Compound, Symmetry, Case, Theory, Remark, Result
indium mononitride, F-43m, "Nb substituting for In, 1 in every 16 substituted", LDA, doubtful: it includes the strain energy of another functional's geometry, substitution energy E_sub -1.34 eV
BaMgAsF, P4/nmm, "Si substituting for As, 1 in every 8 substituted", AM05, doubtful: it includes the strain energy of another functional's geometry, substitution energy E_sub 2.49 eV
In6AlP3As4, Cm, "S substituting for As (site 4 of 4), 1 in every 12 substituted", r2SCAN, -, density of states N(E) averaged over approximately EF ± 0.4 eV 0.372 states/eV per atom
Ba4PI5(100), C2/m, slab thickness = 10.1 Å, HSE12s, -, ionization potential 5.14 eV
MoPd2(0001), R-3m, slab thickness = 13.5 Å, HSE06, -, density of states N(E) averaged over approximately EF ± 0.2 eV 0.829 states/eV per atom
B19 TiAu martensite(100), -, slab thickness = 18.4 Å, r2SCAN, -, density of states N(E) averaged over approximately EF ± 0.2 eV 0.743 states/eV per atom; DOS spin polarization near EF 18.01 %; maximum site-projected spin moment 1.205 Bohr magnetons
Zr2CuAs4, P-4m2, "P substituting for As (site 1 of 3), 1 in 16", LDA, -, density of states N(E) averaged over approximately EF ± 0.4 eV 0.264 states/eV per atom
Ca4In2O, I41/amd, "Pb substituting for Ca (13-fold site), 1 in every 16 substituted", optB88-vdW, doubtful: it includes the strain energy of another functional's geometry, substitution energy E_sub 1.15 eV
Sr3Al3SiGeNbO14, P3, -, HSE06, -, optical transition energy (median) 12.00 eV
thallium(I) orthoborate, P63/m, "Zn substituting for B, 1 in every 4 substituted", r2SCAN, "doubtful: the moment doesn't fit the electron count, so bands are partly filled on this k-mesh", theoretical maximum bandgap in the neighbourhood of the Fermi energy 1.049 eV; theoretical gap between the highest occupied and lowest unoccupied levels 0.000 eV
La4As2TeS(110), Imma, slab thickness = 6.1 Å, HSE06, -, theoretical band gap 0.00 eV
In6Ga2As7Sb, Cm, "Mg substituting for In (site 2 of 6), 1 in every 18 substituted", r2SCAN, -, "unit cell dimension a 7.390 Å; lattice parameter b 4.267 Å; lattice parameter c 28.26 Å; ⟨dNN⟩ (dopant site, 4-fold coordination) 2.587 Å; relative variation of the volume per atom -0.538 %"
Hf2Ta3NbC6, P-1, "neutral Ta-on-Hf antisite, 24-atom cell", PBEsol+DMFT, -, maximum long-time d-shell magnetic moment in the paramagnetic phase 0.075 Bohr magnetons; instantaneous d-shell moment (maximum over sites) 1.658 Bohr magnetons
CsRbK4Br6, C2/m, -, r2SCAN+rVV10, doubtful: it includes the strain energy of another functional's geometry, ΔEf -2.13 eV atom⁻¹
Nb2Ni2GeSi, P4mm, "Ti substituting for Nb (next to 4 Ge, 4 Nb, 4 Ni and 1 Si), 1 in 8", r2SCAN, -, "unit cell dimension a 3.588 Å; lattice parameter c 6.446 Å; ⟨dNN⟩ (dopant site, 13-fold coordination) 2.899 Å; relative variation of the volume per atom -0.288 %"
Au3Ag3In2, P3m1, -, PBEsol, doubtful, density of states N(E) averaged over approximately EF ± 0.2 eV 0.338 states/eV per atom
ScNb2B6(10-10), P6/mmm, slab thickness = 4.6 Å, LDA, -, density of states N(E) averaged over approximately EF ± 0.2 eV 0.510 states/eV per atom
Sc5SeS5, P-1, "Hf substituting for Sc (site 2 of 3), 1 in every 15 substituted", PBEsol, -, substitution energy E_sub 1.22 eV
NpOSe, P4/nmm, "As substituting for Se, 1 in every 8 substituted", HSE06, doubtful: it includes the strain energy of another functional's geometry, substitution energy E_sub -1.28 eV
Ta6Ru7, R-3m, -, BEEF-vdW, doubtful: it includes the strain energy of another functional's geometry, ΔEf -0.16 eV atom⁻¹
LaIr4Ge6(001), I-42m, slab thickness = 4.5 Å, HSE06, -, density of states N(E) averaged over approximately EF ± 0.2 eV 0.385 states/eV per atom
Ir3Ge, I4/mcm, "neutral Ir vacancy (13-fold site), 32-atom cell, Ir-rich", MACE-MPA-0 (machine-learned potential), -, energy of formation 1.07 eV
Ta6RhPt5, Immm, "neutral antisite Rh on the Ta sublattice (next to 6 Pt, 2 Rh and 4 Ta), 36-atom supercell, elemental reference states", r2SCAN, -, energy of formation 0.26 eV
MgZn2-type LuRe2(10-10), -, slab thickness = 4.6 Å, PBEsol, -, WF 3.50 eV
Ni2Zn3Ge, Fd-3m, "Mn substituting for Ni, 1 in 8", BEEF-vdW, -, density of states N(E) averaged over approximately EF ± 0.4 eV 0.363 states/eV per atom; DOS spin polarization near EF -5.90 %; net spin magnetic moment per cell 3.027 Bohr magnetons; maximum site-projected spin moment 2.530 Bohr magnetons
RbAgSiF6, P312, -, r2SCAN0, -, theoretical maximum bandgap in the neighbourhood of the Fermi energy 6.394 eV; theoretical gap between the highest occupied and lowest unoccupied levels 6.394 eV
SrZnGa(11-20), P63/mmc, slab thickness = 6.8 Å, HISS+SOC, -, WF 3.23 eV
TiMnFeAl, F-43m, -, MACE-MPA-0 (machine-learned potential), -, bulk modulus 152 GPa
PdSe6Cl2, P21/c, -, PBEsol+DMFT, -, maximum long-time d-shell magnetic moment in the paramagnetic phase 0.022 Bohr magnetons; instantaneous d-shell moment (maximum over sites) 0.826 Bohr magnetons
L21 Co2FeSi, -, "Li substituting for Fe, 1 in every 8 substituted", PBEsol, -, density of states N(E) averaged over approximately EF ± 0.4 eV 0.855 states/eV per atom; net spin magnetic moment per cell 38.76 Bohr magnetons; maximum site-projected spin moment 2.755 Bohr magnetons
Ta2NbWC3(11-20), R3m, slab thickness = 4.6 Å, PBEsol, -, surface energy per unit area 3.41 J m-2
Mo3Al8, C2/m, "Ga substituting for Al (site 4 of 4), 1 in every 24 substituted", r2SCAN, -, "unit cell dimension a 9.179 Å; lattice parameter b 3.632 Å; lattice parameter c 10.03 Å; ⟨dNN⟩ (dopant site, 12-fold coordination) 2.759 Å; relative variation of the volume per atom 0.076 %"